First-principles data

ωB97M-V/SMD//B3LYP-D4 predicts that H3O⁺-mediated Si–N hydrolysis in the SiN_x cluster model Si(NHSiH3)2(NH2)-NHSiH3 in aqueous acid (3 additional explicit water molecules, 1 M etchant, associative mechanism) (remark: this method missed its lab check) has a relative electronic energy of TS4 (Si–N bond breaking, separated reactants set to zero) of -95.4 kJ mol⁻¹ and an electronic energy of the exit-channel complex relative to the separated-reactant asymptote of -144.9 kJ mol⁻¹.